crystal & space group & case & functional & remark & result \\
\hline
hexagonal Se$_4$Te$_2$W$_3$ & P$\bar{6}$m2 & $\mathrm{V_{Se}}$, Wyckoff site 2g, x = 0, y = 0, z = 0.25 & r2SCAN+rVV10 with HSE06 band edges & further charges may be stable & luminescence band width at 300 K for capture of a hole by the defect with charge -1 0.18 eV \\
orthorhombic As$_2$InK$_2$Li & Cmce & $\mathrm{O_{As}}$, 8f site at (0, 0.1, 0.23) & r2SCAN+rVV10 with HSE06 band edges & further charges may be stable & luminescence band width at 300 K for capture of a hole by the defect with charge -1 0.35 eV \\
monoclinic La$_2$O$_5$Si & C2/c & $\mathrm{F_{O}}$, on the 4e position, fractional coordinates 0, 0.25, 0.25 & r2SCAN with HSE06 band edges & - & luminescence band width at 300 K for capture of a hole by the defect with charge 0 0.58 eV \\
Ba3(BO3)As & P63/mmc & O on As's site & r2SCAN with HSE06 band edges & - & luminescence band width at 300 K for capture of a hole by the defect with charge 0 0.48 eV \\